DFT results

crystal	symmetry	system	theory	result
AuCuSn₈	C222	uniaxial strain ∥ [100]: -2%	PBEsol	density of states within about 0.2 eV of the Fermi energy 0.434 states/eV per atom; E_strained − E_unstrained 1.577 meV atom⁻¹; uniaxial stress σ (positive in tension) -1.167 GPa
NiTi	Pm3̄m	lattice fixed to that of TiPt	PW91	density of states within about 0.2 eV of the Fermi energy 1.653 states/eV per atom; average vF 2.890 10⁵ m/s; highest spin magnetic moment among all atomic sites 0.000 μ_B